## GaPt2Zr (P6_3/mmc)
optB88-vdW results
E_form: -0.99 eV/atom

## Cd2LaCa (Fm-3m)
DFT (r2SCAN) results
theoretical band-gap energy: 0.00 eV

## cubic NiIrSr2O6
hybrid DFT (HSE06) results
E_form: -1.79 eV/atom

## LuIn2Al (P4/mmm)
DFT (r2SCAN) results
mean atomic volume: 21.8 A^3/atom

## InHf (P2_1/m)
DFT (r2SCAN) results
crystallographic density Dx: 11.27 g/cm³
mean NN distance: 3.054 Å
lattice parameter a: 3.116 Å
unit cell dimension b: 5.187 Å
unit-cell parameter c: 5.350 Å
lattice angle β of the conventional cell: 90.02 deg

## BiSr2I (R-3m), constrained to the Ca2BiI lattice
hybrid DFT (HSE06) results
theoretical Eg (direct): 1.518 eV

## NiPd2 (I4/mmm), uniaxial strain ε = +2% along [001]
EAM (force field) results
remark: without LO-TO splitting
ω_max(Γ): 223 cm-1

## LiZr5 (P4/mmm)
HISS results
density of states within about 0.2 eV of the Fermi energy: 0.860 states/eV per atom